compound & case & method & remark & minimum Si–Si bond length [Å] & maximum Si–Si bond length [Å] \\
\hline
bare Si(111), with adatoms and rest atoms (2×2) & surface Si atom (bonded to 4 Si; 1.3 Å below the surface's top heavy atom; one of 9 alike) & r2SCAN+rVV10 & the real surface's full reconstruction is left out & 2.39 & 2.47 \\